DFT results

DFT (r2SCAN) gives a Mo atom occupying an In lattice site paired with a C atom occupying an O lattice site in bixbyite In₂O₃ (q = +3, In site (6 × O, 2.18 Å)) (remark: such values missed their lab check, which had only other elements) an initial-state In 3d BE shift vs. pristine bulk (one atom, 2.7 Å from defect center) of 1.25 eV, an In 3d binding energy shift from the defect-free crystal in the initial-state approximation, for one atom 2.9 Å from the defect centre (lower value of 2 site types at this distance) of 1.23 eV, an initial-state In 3d core-level shift (CLS, binding-energy scale) from pristine bulk for one atom in the shell 2.9 Å from the defect center, higher in value of the shell's 2 site classes of 1.55 eV, an initial-state In 3d BE shift vs. pristine bulk (one atom, 3.5 Å from defect center) of 1.13 eV and an initial-state In 3d BE shift vs. pristine bulk (one atom, 4.1 Å from defect center) of 1.26 eV.
DFT (r2SCAN) predicts that a Ga atom occupying a P lattice site in zinc blende InP [F-43m] (q = +4) (remark: such values missed their lab check, which had only other elements; one k-point can split like atoms by about 0.3 eV) has a ΔE_B(In 3d) relative to the perfect crystal (initial state, mean of 3 atoms 2.8 Å from the defect centre) of 1.51 eV, a ΔE_B(P 2p) relative to the perfect crystal (initial state, mean of 3 atoms 3.3 Å from the defect centre) of 1.29 eV, an initial-state In 3d BE shift vs. pristine bulk (one atom, 4.1 Å from defect center) of 1.42 eV, a ΔE_B(In 3d) relative to the perfect crystal (initial state, mean of 3 atoms 4.2 Å from the defect centre) of 1.03 eV and a ΔE_B(P 2p) relative to the perfect crystal (initial state, mean of 5 atoms 4.4 Å from the defect centre) of 1.02 eV.